DFT (r2SCAN) run on Sc2SiS (R-3m), (11-20) surface, 9.2 Å film finished: γ_surf = 1.47 J m-2
BLYP run on orthorhombic ordered PtGe0.5Sn0.5 (001) (Pmmn), 13.7 Å thick (remark: doubtful: it includes the strain energy of another functional's geometry) finished: γ_surf = 0.40 J m-2
MACE-MPA-0 (machine-learned potential) run on tetragonal V3Ni2 (101) (I4/mmm), 9.9 Å thick finished: γ_surf = 2.69 J m-2
DFT (r2SCAN) run on orthorhombic Cs2Pd3S4 (110) (Fmmm), 10.8 Å thick finished: γ_surf = 0.83 J m-2